Computed values

Crystal  Symmetry  System  Functional  Remark  Result
Ba5Ca  P4/mmm  -  r2SCAN+SOC  -  near-Fermi-level density of states (DOS, window half-width ≈ 0.4 eV) 1.431 states/eV per atom
HfV6P4  P-6m2, #187  -  r2SCAN+SOC  -  near-Fermi-level density of states (DOS, window half-width ≈ 0.4 eV) 0.786 states/eV per atom
ScIn3AlN5  Imm2, #44  -  MACE-MPA-0 (machine-learned potential)  -  B0 129 GPa
Ti3FeAl3Si2  P31m, #157  Ga_Si center, 1 in every 6 substituted  LDA  -  near-Fermi-level density of states (DOS, window half-width ≈ 0.4 eV) 0.735 states/eV per atom
Cu3Sn  P6_3/mmc, #194  (11-20) surface plane, 11.0 Å thick film  r2SCAN+SOC  -  near-Fermi-level density of states (DOS, window half-width ≈ 0.2 eV) 0.365 states/eV per atom
Na4C4P3N  Fmm2, #42  -  r²SCAN  doubtful  harmonic average of the effective mass of holes over crystal directions 1.601 m_e
Pt2AuAg3  P-3m1, #164  (0001) surface plane, 21.2 Å thick film  HSE  -  workfunction 4.75 eV
KCdCO3F  P-6c2, #188  N_O center, 1 in every 18 substituted  GGA-PBEsol  -  net spin magnetisation per cell 1 Bohr magnetons; maximum local spin moment 0.340 Bohr magnetons
CrPtPd6  P4/mmm  neutral Pd vacancy (site 2 of 2), 32-atom cell  GGA-PBEsol  -  near-Fermi-level density of states (DOS, window half-width ≈ 0.4 eV) 1.323 states/eV per atom; spin polarisation of the electronic states near the Fermi level 30.49 %; maximum local spin moment 2.798 Bohr magnetons
Au4InBi  Cmcm, #63  -  GGA-PBEsol  doubtful: it relaxed to a cell whose proportions differ from the given one's by over 8%  B0 107 GPa
V2W3C2N3  P3m1, #156  B_N center (next to 6 W), 1 in every 12 substituted  BEEF-vdW  -  near-Fermi-level density of states (DOS, window half-width ≈ 0.4 eV) 0.220 states/eV per atom
Al2BP2As  P3m1, #156  (11-20) surface plane, 5.5 Å thick film  r²SCAN  -  workfunction 5.19 eV
TlSe-type InGaTe2  I4/mcm  Mn substituting for In, 1 in 8  HSEsol  doubtful: the moment doesn't fit the electron count, so bands are partly filled on this k-mesh  theoretical max. energy gap near EF 0.218 eV; theoretical ε(lowest unoccupied) − ε(highest occupied) 0.000 eV; net spin magnetisation per cell 5.75 Bohr magnetons; maximum local spin moment 5.161 Bohr magnetons
RbLaS2  R-3m, #166  V_Rb^{0} center, pure-element reservoirs, 28-atom supercell  PET-OMat-S (machine-learned potential)  -  energy of formation 2.89 eV
La7Pt28Al19Sn2  P1, #1  dopants on nearby sites  GGA-PBEsol  -  near-Fermi-level density of states (DOS, window half-width ≈ 0.4 eV) 0.320 states/eV per atom; defect–defect interaction energy (negative if attractive) -1.234 eV
Li2PbMnCl6  R-3, #148  -  PBEsol+DMFT  -  max. long-lived d moment (PM state) 4.867 Bohr magnetons; largest instantaneous d-shell magnetic moment 4.880 Bohr magnetons
TeSe2  C2, #5  two-dimensional crystal, 2 layers thick  HSE06+D3  -  theoretical Eg^dir 2.377 eV; harmonic average of the effective mass of holes over crystal directions 0.641 m_e
Zr2NiS4  Cm, #8  (010) surface plane, 9.1 Å thick film  GGA-PBEsol  -  theoretical Eg^dir 0.217 eV
Sb4Te3  C2/m, #12  P_Te center (site 2 of 3), 1 in every 18 substituted  r2SCAN+D3(BJ)  -  lattice parameter a 7.387 Å; length of lattice vector b 4.256 Å; cell length c 28.26 Å; mean dopant-site bond length (CN = 3) 2.631 Å; volume change per atom -1.433 %
2H delafossite YCuO2  -  Si_Cu center, with 25% silicon  r²SCAN  -  lattice parameter a 3.593 Å; cell length c 10.89 Å; mean dopant-site bond length (CN = 2) 1.713 Å; volume change per atom -0.331 %
CaNiSi2  P63/mmc  (11-20) surface, 5.8 Å film  HISS  doubtful  near-Fermi-level density of states (DOS, window half-width ≈ 0.2 eV) 0.338 states/eV per atom
Cu2HfS2Se  C2/m, #12  (001) surface plane, 13.3 Å thick film  HSE  -  IP 5.05 eV
Ca2WSeO8  P2/c, #13  -  r²SCAN  -  formation enthalpy -2.35 eV atom⁻¹
4H(b)-TaSe2  -  Br_Se center (site 2 of 2), 1 in every 32 substituted  MACE-MPA-0 (machine-learned potential)  doubtful: it includes the strain energy of another functional's geometry  substitution energy 0.00 eV